C$_{11}$H$_{14}$N$_{4}$O$_{7}$ [#2] by r2SCAN+rVV10 → electron density-of-states effective mass 11 m_e, effective density of states for electrons at T = 300 K 8.5e+20 cm^-3, energy separation between the two lowest conduction bands 0.12 eV, hole eff. mass 8.0 m_e, effective hole mass for density of states calculations 8.1 m_e, N$_{V}$ (300 K) 5.8e+20 cm^-3
Sr-Pt-Cu compound Sr$_{2}$PtCu [#160] by r2SCAN+rVV10 → hyperbolic window width 0.00 eV, avg. Im ε$_{inter}$ for λ from 800 to 2500 nm 20
C12H7F4I2NO [P-1] by r2SCAN+rVV10 shifted to the HSE06 gap → refractive index at 589 nm in a direction 46° from the b axis 1.69, index of refraction at 18° to the a-axis for a wavelength of 589 nm 1.87, refractive index at 589 nm in a direction 45° from the b axis 2.09
Ag2 F7 Ge1 [#15] by r2SCAN shifted to the HSE06 gap → long-wavelength refractive index 1.85, ion-clamped dielectric constant 3.42, index of refraction at 589 nm 1.61, long-wavelength Δn 0.857, birefringence value (Δn) at λ = 589 nm 0.448, threshold energy for direct absorption of 1 per micrometer 1.45 eV
La-Pd-Ga compound La$_{2}$Pd$_{5}$Ga [#107] by r2SCAN → average atomic basin volume of lanthanum from Bader analysis 20.8 Å^3, average atomic basin volume of palladium from Bader analysis 21.3 Å^3, average atomic basin volume of gallium from Bader analysis 16.8 Å^3
La-Ni-Pd-Sn compound La$_{3}$Ni$_{2}$PdSn$_{3}$ [#189] by r2SCAN → avg. Im ε$_{inter}$ for λ from 800 to 2500 nm 30
Rh-Pd-Zn-Sn compound RhPdZnSn [#216] by r2SCAN → reflectance trough wavelength 460 nm, minimum reflectance of the dip 33 %
Np-In compound NpIn$_{3}$ [#221] by r2SCAN → E$_{f}$ -0.39 eV/atom